DFT results

## the reaction Mo((CH3)3CN)2(N(CH3)2)2(NH)* → Mo((CH3)3CN)2(HN(CH3)2)(N(CH3)2)N* on Mo/N-terminated β-Mo2N(001)
harmonic transition-state theory on RPBE//rev-vdW-DF2 results
remark: further bonds break past the saddle
200 °C forward rate constant, log10(k/s⁻¹): 1.0
300 °C forward rate constant, log10(k/s⁻¹): 3.0
400 °C forward rate constant, log10(k/s⁻¹): 4.4
common logarithm of the rate constant of the back reaction in s⁻¹ at 300 °C: 6.1

## fully H-covered Ge(110) surface (one terminal H per first-layer Ge), band of the Ge-H stretch of GeH bonded to three Ge (12 modes per cell), simulation cell of 1.4 nm²
rev-vdW-DF2 results
average interatomic distance in the bonds that stretch: 1.559 Å

## gas-phase reaction Ni(MeCp)2 + HF → Ni(MeCp)F + MeCpH
ωB97M(2)//PBE0-D3(BJ) results
remark: not checked against measurements; far from the other functionals; the barrier from the reactants' complex may be much higher
ΔH‡ (298 K), one step, relative to separated reactants: 93.9 kJ/mol

## *Ta(NH$_{2}$)I$_{3}$ → *Ta(HI)(NH)I$_{2}$ on ε-TaN(10$\bar{1}$1) (N-terminated)
RPBE//rev-vdW-DF2 results
remark: the barrier may be far too high, as the path may not begin at the reactant's lowest pose; only an estimate, as no saddle converged
activation energy (E$_{a}$) relative to the adsorbed reactant state: 1.64 eV

## elementary step SiHCl$_{3}$* → SiCl$_{3}$* + H* on the Si termination of C54-TiSi$_{2}$(111) at 8.8 nm⁻² Si precoverage, A = 1.36 nm²
optB88-vdW//rev-vdW-DF2 results
remark: the same calculation in rev-vdW-DF2 missed its lab check on clean surfaces' barriers
activation energy (E$_{a}$) relative to the adsorbed reactant state: 0.96 eV
E$_{a}$,rev (from separately adsorbed products): 1.50 eV
E$_{TS}$ − E(gas-phase reactant): 0.48 eV

## an isolated pair of neutral C and Fe atoms, lowest electronic state found, the interaction energy over the bare nuclei's repulsion
scalar-relativistic r²SCAN results
remark: not checked against measurements
Coulomb screening function at an internuclear distance of 0.1 Å: 0.495
Coulomb screening function at an internuclear distance of 0.125 Å: 0.431
Coulomb screening function at an internuclear distance of 0.15 Å: 0.377
Coulomb screening function at an internuclear distance of 0.2 Å: 0.288
Coulomb screening function at an internuclear distance of 0.25 Å: 0.222
Coulomb screening function at an internuclear distance of 0.3 Å: 0.174

## amorphous SiO$_{2}$ with 4.1×10¹⁴ OH/cm², MoO2Cl2 adsorbed on a full inhibitor layer of acetic acid (bound by AcOH + OH* → C2H3O2* + H2O; 3.4 per nm²), 1.45 nm² periodic slab, gas held at 10 Pa
transition-state theory on ωB97M-V//r²SCAN+rVV10 results
remark: not checked against measurements; one patch of a glass that a learned potential made; the slab has a lower form; with estimated vibrations
base-10 logarithm of the equilibrium fractional coverage of the intact adsorbate at 400 °C, without reactions: -7.7

## BaTiO$_{3}$ [No. 99], tetragonal perovskite structure, in shear on (010) along [100], other stresses relaxed
DFT-PBEsol results
remark: not checked against measurements; in r2SCAN the structure is unstable, or nearly so, even before it's strained; earlier instabilities weren't tested
engineering shear strain at peak shear stress: 24.5 %

## TlBi2 [P6/mmm], r2SCAN structure
r²SCAN + spin-orbit coupling results
remark: without dispersion, so weakly bound layers or chains may lie too far apart; the lattice has imaginary phonons at 295 K in one or more functionals
ballistic conductance per unit area across the (0001) plane: 0.558 ×10¹⁵ S/m²
ballistic conductance per unit area across the (10$\bar{1}$0) plane: 0.499 ×10¹⁵ S/m²
ballistic conductance per unit area across the (11$\bar{2}$0) plane: 0.520 ×10¹⁵ S/m²
ballistic conductance per unit area across the (10$\bar{1}$1) plane: 0.626 ×10¹⁵ S/m²

## amorphous In-Ga-O with In:Ga = 1:1, Ga atom (bonded to 4 O; 3.92 Å from the defect) at interstitial H (charge +1; as a hydroxyl; nearest metals In at 2.7 Å, Ga at 2.7 Å, In at 2.7 Å, Ga at 2.8 Å and In at 2.9 Å)
LAK on r²SCAN geometries results
remark: such values missed their lab check; a learned potential made the glass; includes a lasting rearrangement of the glass
nuclear quadrupole coupling constant C_Q of ⁷¹Ga: 8.6 MHz

## bare (010) surface of NiSi (space group Pnma, b < a and b < c), surface Si atom (bonded to 4 Ni and Si, and to O of the adsorbate; level with the adsorbate-free surface's top heavy atom) beside intact adsorbed MoOCl4, surface coverage 0.89 nm⁻²
RPBE ΔSCF on r²SCAN+rVV10 geometries results
remark: its lab check passed, but had no case like this; the thin slab distorts; the surface is metastable, as it has a lower form; at best metastable, as a reacted form is lower
E$_{B}$(Si 2p3/2) (E$_{F}$ = 0, calibrated to one experimental line): 99.85 eV
ΔE$_{B}$(Si 2p3/2) relative to the substrate line: 0.17 eV

## Sb⁺ production in the gas phase through e⁻ + SbO → Sb⁺ + O + 2e⁻
r²SCAN-D4//ωB97X-D3(BJ) results
remark: not checked against measurements; an atom's spin-orbit lowering may be too small
reaction threshold energy from thermochemistry at 0 K: 13.12 eV

## amorphous In-Zn-O with In:Zn = 1:3, H atom (of a hydroxyl; nearest O at 0.988 and 2.70 Å; its O has Zn at 2.07 Å (which has 4 O), Zn at 2.13 Å (4 O), Zn at 2.24 Å (4 O)) at interstitial H (charge -1; as a hydroxyl; nearest metals Zn at 2.2 Å, Zn at 2.4 Å, Zn at 2.4 Å, Zn at 2.4 Å and Zn at 2.4 Å)
HSE06 on r²SCAN geometries results
remark: such values missed their lab check, which had only other elements; a learned potential made the glass; it may ionize in a larger cell; metals trap two of the electrons, and in HSE06 such forms are almost never as stable as charge +1
C_Q (e²qQ/h) of ²H: 0.241 MHz
EFG asymmetry parameter η: 0.02

## bare Pt(111) slab, MoO2Cl2 adsorbed on a full inhibitor layer of 3-hexyne (bound by hexyne → C6H9* + ½ H2; 3.0 per nm²), supercell area of 1.67 nm²
transition-state theory on rev-vdW-DF2//r²SCAN+rVV10 results
remark: not checked against measurements; with estimated vibrations
k$_{B}$ T² d ln k$_{des}$/dT for molecular desorption at 400 °C: 0.49 eV
log10 k$_{des}$ (k$_{des}$ in s⁻¹) for desorption of the intact molecule at 250 °C: 11.7
log10 k$_{des}$ (k$_{des}$ in s⁻¹) for desorption of the intact molecule at 400 °C: 12.8

## ZrPd$_{2}$ [No. 139], r2SCAN-relaxed structure
LAK results
remark: the lattice has imaginary phonons at 295 K in one or more functionals
ballistic conductance per unit area across the (001) plane: 0.425 ×10¹⁵ S/m²
ballistic conductance per unit area across the (100) plane: 0.621 ×10¹⁵ S/m²
ballistic conductance per unit area across the (110) plane: 0.617 ×10¹⁵ S/m²
ballistic conductance per unit area across the (101) plane: 0.592 ×10¹⁵ S/m²
ballistic conductance per unit area across the (111) plane: 0.604 ×10¹⁵ S/m²

## Al2Ti [Cmmm], Al on Ti's site, with the a axis shorter than b
PBEsol + dilute-defect thermodynamics with r²SCAN vibrations results
remark: not checked against measurements
log10 of the equilibrium defect site fraction (per lattice site) at 400 °C, on-stoichiometry: -8.1
log10 of the equilibrium defect concentration per lattice site at 400 °C with 0.2 at.% excess Al: -2.7
log10 of the equilibrium defect concentration per lattice site at 400 °C with 0.2 at.% excess Ti: -13.6